Calculations on a P vacancy near the interface of Al2O3 on In-terminated InP(001) (4.9 Å into the InP from interface 2, the lower cation-terminated (001) face of InP against Al2O3, at a site bonded to 4 In) with HISS (remark: one site in one model; shallow levels aren't counted) yield a preferred charge state in the p-type limit (Fermi level at the InP VBM) of 3 e and a charge state with the lowest formation energy for EF at the CBM of InP of -1 e.